Computed values

Calculations on Zn3Au5PdMg3 (space group Imm2) with optB88-vdW (remark: doubtful: it includes the strain energy of another functional's geometry) yield an excess enthalpy over a mechanical mixture of I4/mmm MgPd2Zn and I4/mmm MgAu2Zn of 0.321 meV atom⁻¹.